Simulation summary

HSE run on La₃Ni₂Ge₂ in Immm, (100) face, 6.4 Å slab finished: N(E) within ~0.2 eV of EF = 0.546 states/eV per atom
r²SCAN run on Lu₂ZrO₅ in Cmcm, (010) face, 10.9 Å slab finished: electron affinity = 3.1 eV
BEEF-vdW run on Y₂Ru₃CoSi₄ in P4̄m2, Ir on the Co site (Ir_Co), site fraction 1/4 finished: substitution energy = -1.0 eV
DFT-LDA run on As5P in Aem2 finished: enthalpy of formation = 0.1 eV per atom
TM run on RbPtO₆I in P312 finished: computed minimum direct band gap = 2.438 eV
r²SCAN run on Nb₃B₄ in C2/m, Hf on the Nb site (Hf_Nb) (7-fold site), site fraction 1/15 finished: cell length a = 4.569 Å, lattice constant b = 14.13 Å, unit cell dimension c = 3.146 Å, mean distance between the dopant and its 7 nearest neighbours = 2.441 Å, relative change in mean atomic volume = 0.632 %
HSE run on HfTi₃VN₅ in Cm, neutral Ti vacancy (Vac_Ti) (site 2 of 3), 30-atom supercell finished: spin polarization near the Fermi level = -56.94 %, maximum local spin moment = 1.753 Bohr magnetons
GGA-PBEsol run on Fe₂Co₃Cu₃ in P4̄m2, Ni on the Co site (Ni_Co) (next to 4 Co, 4 Cu and 4 Fe), Ni doping level: 16.7% finished: cell length a = 3.554 Å, unit cell dimension c = 6.940 Å, mean distance between the dopant and its 12 nearest neighbours = 2.484 Å, relative change in mean atomic volume = 0.035 %
DFT-LDA run on Hf₃PtS₄Te₄ in P2/m finished: N(E) within ~0.4 eV of EF = 0.297 states/eV per atom
r²SCAN run on Mg₂Mo₃O₈ in P6₃mc, Ga on the Mo site (Ga_Mo), site fraction 1/6 (remark: doubtful: a label or description may not fit the structure that was computed) finished: substitution energy = 1.1 eV
r²SCAN run on BaZnOS in Pca21, (100) surface, 6.2 Å film finished: computed band gap Eg = 2.6 eV; vs experimental value: bulk BaZnOS (orthorhombic): band gap 3.9 eV
r²SCAN run on MgRh₃In₂ in P4/mmm, (110) face, 9.0 Å slab finished: surface energy γ = 1.5 J/m^2
DFT-LDA run on YAg₅ in F4̄3m finished: N(E) within ~0.4 eV of EF = 0.498 states/eV per atom
r²SCAN run on IrPt₄Pd₃ in C2/m, Au on the Pd site (Au_Pd) (next to 4 Pd and 8 Pt), site fraction 1/12 finished: N(E) within ~0.4 eV of EF = 1.359 states/eV per atom
MACE-MPA-0 (machine-learned potential) run on HfIrCu₄ in F4̄3m, Pd on the Ir site (Pd_Ir), site fraction 1/4 finished: substitution energy = -0.2 eV
HSE run on NiCu3 in P-6m2, (11-20) surface, 7.5 Å film finished: computed band gap Eg = 0.0 eV; vs experimental value: bulk Cu0.75Ni0.25 (alloy, Fm-3m): band gap 0 eV (metallic, no gap)